{"compound": "α-quartz SiO2(10-10) covered with vicinal silanols at a density of 7.6 nm⁻²", "system": "band of the O-H stretch of OH bonded to Si (one mode per cell) at the reacting site after the step O-H* + HfCl4 → O-HfCl3* + HCl, cell area 1.3 nm²", "method": "DFT (PBEsol)", "remark": "not checked against measurements; the product may have lower forms; rough, from few k-points", "IR intensity per cell summed over both in-plane directions [km/mol]": 23}
{"compound": "aqueous cleavage of the Ti-N bond of Ti(OH)3-NHTi(OH)3 (a cluster model of the oxidised surface of a nitride of Ti) by water (helped by NH3)", "system": "hydrolytic pathway, 1 M etchant, 3 added explicit waters", "method": "r2SCAN-D4/SMD//B3LYP-D4", "remark": "this method missed its lab check; the metal has fewer neighbors than in many solids, so may react far more easily than its film; the metal may hold too few waters; ωB97M-V's barriers on metals are below measured ones; forms with a further bridge, which can be much lower, were left out", "maximum Gibbs energy rise from the reactants or any minimum to a later transition state at 25 °C [kJ/mol]": 11.7, "log10 of the Eyring rate constant per bond (s⁻¹) at 25 °C and 1 M etchant": 10.7}
{"compound": "In-Ga-Zn oxide (amorphous, 5:1:6 metal atomic ratio)", "system": "Ga atom (bonded to 4 O; 3.92 Å from the defect) at an O vacancy (charge 0; the missing O was bonded to 4 Zn; nearest metals Zn at 1.6 Å, Zn at 1.6 Å, Zn at 1.7 Å, Zn at 2.1 Å and Ga at 3.5 Å)", "method": "r2SCAN meta-GGA", "remark": "such values missed their lab check; a learned potential made the glass", "gallium-71 quadrupolar coupling C_Q [MHz]": -11.0, "quadrupolar asymmetry parameter ηQ": 0.57}
{"compound": "dissociative electron attachment to gas-phase WF5(NH2) forming NH2⁻ and WF5", "method": "CCSD(T)//ωB97X-D3(BJ)", "remark": "not checked against measurements", "thermodynamic threshold (T = 0 K) [eV]": 2.65}
{"compound": "wurtzite AlN", "space_group": "P63mc", "system": "calcium dopant on an aluminum site next to a magnesium dopant on an aluminum site (CaAl–MgAl), charge 0, spin 1, about Cs symmetry, nucleus: Mg with 4 N at 2.00 to 2.06 Å, part of the defect, 3.3 Å from the atom with the most spin", "method": "PBEsol on HSE06 geometries", "remark": "the ground state is unsure; the isotropic part lacks core polarization", "isotropic part of the ²⁵Mg hyperfine tensor [MHz]": 1.74, "anisotropic ²⁵Mg hyperfine coupling constant b (A∥ = a + 2b) [MHz]": -0.16}
{"compound": "Mo(110)/monoclinic HfO2(010)/Mo(110) with an excess of 5.6 O atoms nm⁻²", "system": "O atom (bonded to 4 Hf at 2.15 to 2.33 Å; 2.4 Å from the defect's centre; 4.1 Å into the monoclinic HfO2(010) from the electrode's outer plane) at H on O's site (1.8 Å into the monoclinic HfO2(010) from the electrode's outer plane) in a stack", "method": "LAK ΔSCF on r2SCAN geometries", "remark": "atoms' shifts narrowly missed their lab check; one small model of the interface; the shift's zero is unsure by a few tenths of an eV", "O 1s binding energy shift referenced to the average in defect-free monoclinic HfO2(010) at 3–5.5 Å from the metal [eV]": 0.28}
{"compound": "o-HfO2", "space_group": "Pca21", "system": "tungsten dopant on a hafnium site (WHf), charge +1, spin 1/2, about C1 symmetry, nucleus: Hf with 7 O at 2.03 to 2.30 Å, 3.93 Å from the atom with the most spin", "method": "DD-PBE0 on HSE06 geometries", "remark": "hardly checked against measurements for such a metal; the electron may be partly the host's own; the isotropic part lacks core polarization", "A_iso(¹⁷⁷Hf) [MHz]": 5.80, "axial part (A∥ − A_iso)/2 of the ¹⁷⁷Hf hyperfine tensor [MHz]": 0.58}
{"compound": "hexagonal BN", "system": "magnesium dopant on a boron site next to hydrogen at an interstitial site (Mg_B–H_i), at the measured lattice, charge -1, spin 1/2, about Cs symmetry, nucleus: N with 3 B at 1.44 to 1.49 Å, 4.17 Å from the atom with the most spin, mean of 2 alike", "method": "HSE06 hybrid DFT", "remark": "this charge is never the stable one", "isotropic part of the nitrogen-14 hyperfine tensor [MHz]": 0.75, "dipolar hyperfine coupling T of ¹⁴N (A∥ = A_iso + 2T) [MHz]": 0.14, "quadrupolar coupling constant CQ for nitrogen-14 [MHz]": 0.46, "electric field gradient asymmetry parameter": 0.70, "site spin magnetisation (Voronoi-cell integration) [electrons]": 0.002}
{"compound": "wurtzite Zn0.67Mg0.33O with Ga on 4.17% of the cation sites and compensating vacancies on 2.08% of the cation sites", "system": "stress-free, one quasi-random Zn29Mg16Ga2O48 cell", "method": "r2SCAN meta-GGA", "remark": "not checked against measurements", "κ⊥ (static, perpendicular to c, fixed strain)": 7.39, "low-frequency dielectric constant for E ∥ c, clamped cell": 8.73}
{"compound": "CH3NCH2 adsorbed on Al/Cu-terminated θ-CuAl2(101)", "method": "detailed balance with unit sticking on RPBE//rev-vdW-DF2", "remark": "the same calculation in rev-vdW-DF2 missed its lab check on binding energies", "log₁₀ of the desorption rate coefficient in s⁻¹ at 200 °C": 11.4, "log₁₀ of the desorption rate coefficient in s⁻¹ at 300 °C": 12.5, "log₁₀ of the desorption rate coefficient in s⁻¹ at 400 °C": 13.3}
{"compound": "reaction NiCp2* → Ni(Cp)* + (Cp)* on Ni/Si-terminated NiSi(111) precovered with 5.2 Cl per nm²", "system": "surface cell area 1.54 nm²", "method": "harmonic transition-state theory on optB88-vdW//rev-vdW-DF2", "remark": "the same calculation in rev-vdW-DF2 missed its lab check on clean surfaces' barriers; the layer rearranges into a higher form than its reference, and a lower one may exist; the search may have missed a lower arrangement of the layer; DFT didn't follow the whole path; may be too fast, as any rise to the separated fragments isn't counted", "log10(k1/s⁻¹), forward step, T = 200 °C": -2.6, "log10(k1/s⁻¹), forward step, T = 300 °C": 0.0, "log10(k1/s⁻¹), forward step, T = 400 °C": 1.9}
{"compound": "protolysis reaction PtF6(g) + CH3C(O)OH(g) → Pt(CH3C(O)O)F5(g) + HF(g)", "method": "ωB97X-D3(BJ)", "Pt-O distance (new bond, first product) [Å]": 2.05, "MBO of the newly formed Pt–O bond in product 1": 0.46, "Hirshfeld charge of Pt in the first product [e]": 0.90, "length of the newly formed H–F bond in the second product [Å]": 0.93, "Mayer bond order between the newly bonded H and F atoms in the second product": 0.97}
{"compound": "CaF2", "space_group": "Fm-3m", "system": "beryllium dopant on a calcium site (BeCa)", "method": "HSE06 hybrid DFT", "remark": "this charge state isn't settled", "distance between Be and its nearest neighbor F in the -2 charge state [Å]": 1.55, "Be dopant offset from the lattice site at q = -2 [Å]": 1.26}
{"compound": "MoF6 on hydroxylated β-phase Ga2O3(010), 5.8 terminal and 5.8 bridging OH per nm²", "system": "molecular adsorbate, areal density 0.73 nm⁻²", "method": "HSE06-D3//r2SCAN+rVV10", "remark": "not checked against measurements; at best metastable, as a reacted form is lower in r2SCAN+rVV10; a bond of the surface opens", "adsorption energy, negative when adsorption is favourable [eV]": -1.18}
{"compound": "amorphous ternary oxide containing indium and gallium in a mole ratio of 1 to 1", "system": "In atom (bonded to 5 O and 1 H; to 6 O without the defect; 2.22 Å from the defect) at an O vacancy holding two H (charge +2; as one H on metal and a hydroxyl; the missing O was bonded to 2 In and 1 Ga; nearest metals Ga at 1.8 Å, In at 2.3 Å, In at 2.9 Å, In at 3.7 Å and Ga at 3.7 Å)", "method": "LAK on r2SCAN geometries", "remark": "such values missed their lab check, which had only other elements; a learned potential made the glass", "¹¹⁵In NMR quadrupolar coupling parameter C_Q [MHz]": -295}
{"compound": "amorphous ternary oxide containing indium and zinc in a mole ratio of 1 to 1", "system": "14 O atoms (those within 4 Å of the defect) at an O vacancy holding two H (charge 0; as two H on metals; the missing O was bonded to 2 In and 2 Zn; nearest metals Zn at 2.0 Å, In at 2.1 Å, Zn at 2.5 Å, In at 2.7 Å and In at 3.4 Å)", "method": "r2SCAN meta-GGA", "remark": "not checked against measurements; a learned potential made the glass; the structure isn't a minimum in HSE06", "mean O 1s binding energy shift in the initial-state approximation, relative to the same atoms without the defect [eV]": -0.12}